First-principles data

Crystal; Symmetry; Functional; Highest polar LO phonon frequency [1/cm]
half-Heusler PtScSb; F-43m, #216; r2SCAN; 236
Hg2OI; C2/c; r2SCAN and r2SCAN+rVV10; 531